Computed values

* InSc$_{2}$YN$_{4}$ [P4mm, no. 99]: PET-OMAD-S+D3(BJ) (machine-learned potential) lowest q = 0 optical phonon frequency ν$_{opt}$ (minus sign if imaginary) 111.4 1/cm
* beryllium telluride [P4$_{2}$/mnm, no. 136], pressure: 2 GPa: LDA calculated VBM–CBM gap 1.65 eV; vs observed: BeTe (F-43m) at ambient pressure: band gap = 2.8 eV (indirect)
* LaAcRb$_{2}$Se$_{4}$ [P2/m, no. 10]: GGA-PBEsol (remark: doubtful) conduction-band effective mass 0.58 m0
* Mn$_{2}$OSe [I$\bar{4}$2d, no. 122]: PET-OMat-S (machine-learned potential) (remark: not the ground state) elastic stiffness coefficient c$_{44}$ 32.26 GPa, ν (Hill average) 0.401, longitudinal sound speed in the polycrystalline material 4.557 km/s, aggregate shear-wave velocity V$_{S}$ 1.851 km/s, Debye characteristic temperature from elastic data 231.8 K
* ZrSe [P4/nmm], on the lattice of ZrS: GGA-PBEsol (remark: doubtful) avg. Fermi velocity v$_{F}$ 4.428 10⁵ m/s
* AcLi$_{2}$BSe$_{4}$ [I$\bar{4}$2m, no. 121]: AK13 ε$_{∞}$ (isotropic average) 5.373, long-wavelength index of refraction (isotropic average) 2.318
* Ru$_{3}$Ta [P6$_{3}$/mmc, no. 194]: GGA-PBEsol mean atomic volume 14.3 A^3/atom
* TiW$_{2}$Ta [C2/m, no. 12]: GGA-PBEsol ν (Hill average) 0.358, longitudinal sound speed in the polycrystalline material 4.661 km/s, aggregate shear-wave velocity V$_{S}$ 2.191 km/s, Debye characteristic temperature from elastic data 290.8 K
* W$_{5}$Ta [P$\bar{3}$m1, no. 164]: SG4 mean atomic volume 16.0 A^3/atom
* Ti$_{3}$B$_{4}$ [Immm, no. 71]: r²SCAN intrinsic resistivity at 300 K 13.0 μΩ cm
* InPd$_{3}$ [Pm$\bar{3}$m, no. 221]: LDA lowest q = 0 optical phonon frequency ν$_{opt}$ (minus sign if imaginary) 128.8 1/cm
* Al$_{3}$Cu$_{3}$Ag$_{2}$ [R32, no. 155]: GGA-PBEsol lowest q = 0 optical phonon frequency ν$_{opt}$ (minus sign if imaginary) 51.69 1/cm